titanium diboride (TiB2) (space group P6/mmm), In diffusion via vacancies, substitutional on the Ti site, paired with V_Ti by RPBE on r²SCAN geometries (remark: not checked against measurements; activation energies built on it missed their lab check) -> in-plane migration barrier, (001) plane 5.42 eV, upper bound on the migration barrier for three-dimensional diffusion 8.35 eV, maximum saddle-point energy of the dopant-moving jumps, with the lowest dopant–vacancy pair as zero 1.19 eV
AlOs (space group Pm-3m), Ca diffusion via vacancies, substitutional on the Al site, paired with V_Al by r2SCAN meta-GGA (remark: not checked against measurements; an upper bound; activation energies built on it missed their lab check) -> migration barrier in all three dimensions 4.62 eV, maximum saddle-point energy of the dopant-moving jumps, with the lowest dopant–vacancy pair as zero 3.36 eV